Computed values

harmonic transition-state theory on optB88-vdW//rev-vdW-DF2 run on scission of SiH3CH3* into CH3* and SiH3* on Si-terminated WSi2 (112) in its tetragonal form, precovered with 14.5 silicon atoms per nm², surface cell area 1.24 nm² (remark: the same calculation in rev-vdW-DF2 missed its lab check on clean surfaces' barriers; the surface itself rearranges; the layer rearranges into a lower form than its reference; an adsorbed state may be short-lived; the search may have missed a lower arrangement of the layer) finished: log10 of the forward rate constant in s⁻¹ (200 °C) = -8.2, log10 of the forward rate constant in s⁻¹ (300 °C) = -4.7, log10 of the forward rate constant in s⁻¹ (400 °C) = -2.2